Simulation summary

crystal	case	functional	remark	result
Q³ α-cristobalite SiO₂(101) surface (4.9 SiOH nm⁻²)	band of the antisymmetric Si-O stretch of O bonded to two Si (one mode per cell) at the reacting site before the step O-SiMe3* + SiH2Cl2 → O-SiH2Cl* + SiMe3Cl (earlier: SiMe3(NMe2) binds at O-H and loses NMe2 as HNMe2), simulation cell of 1.6 nm²	r2SCAN+rVV10	such values missed their lab check in r2SCAN+rVV10	ω_harm 1084 cm-1; harmonic frequency with H replaced by D 1084 cm-1
hydroxylated m-HfO₂(001) (7.6 μ-OH per nm²)	band of the bend of OH bonded to two Hf (the 3rd highest in wavenumber of 4 such; 4 modes per cell) at the reacting site after the step O-H* + HfCl4 → O-HfCl3* + HCl, simulation cell of 1.1 nm²	PBEsol	such values missed their lab check in r2SCAN+rVV10; the product may have lower forms	harmonic freq. (intensity-weighted avg.) 769 cm-1
bare ruthenium (0001) substrate	band of the skeletal bend at C bonded to O and Ru (mixed with the skeletal bend at Ru bonded to C and 9 Ru; 2 modes per cell) at the reacting site after the step Ni(CO)4 → Ni(CO)3* + CO*, simulation cell of 1.0 nm²	PBEsol	such values missed their lab check in r2SCAN+rVV10; the product may have lower forms	harmonic freq. (intensity-weighted avg.) 418 cm-1
H–Si(100)(2×1) with one Si–H bond per dimer atom	band of the Hf-O stretch of O bonded to C and Hf (mixed with the O-C stretch of CH3 bonded to O; 2 modes per cell) at the reacting site after the step Si-H* + Hf(OMe)4 → Si-Hf(OMe)3* + MeOH, simulation cell of 1.2 nm²	PBEsol	the product may have lower forms	harmonic freq. (intensity-weighted avg.) 496 cm-1